Simulation summary

compound	space group	method	remark	net magnetic moment μ [μB/atom]
orthorhombic Al3Fe5	Pmmm	DFT-r2SCAN	-	1.50
rhombohedral ordered NaBa1.5Ca2.5B3N6	R-3m	DFT-HSE06	-	0.00
orthorhombic Au2Hg2InPd9Sb2	Cmmm	DFT-r2SCAN	-	0.00
cubic C7Nb2Zr6	P4332	DFT-r2SCAN	-	0.00
Co3Mn4O14	P42/mnm	r2SCAN+U+rVV10	-	0.05
tetragonal AsGe2Hf2Te	P4mm	DFT-r2SCAN	-	0.00
triclinic ordered YGa1.5Al1.5B4O12	P1	DFT-HSE06	-	0.00
hexagonal Mn2Si3Ti3	P63/mcm	DFT-r2SCAN	-	0.42
BeB2N2	R-3m	DFT-r2SCAN	-	0.00
rhombohedral Be11CaSe12	R-3c	DFT-HSE06	-	0.00
trigonal Lu2S2Se	P3121	r2SCAN+rVV10	-	0.00
rhombohedral C4CrTa3	R-3m	DFT-r2SCAN	the magnetic order is undecided	0.30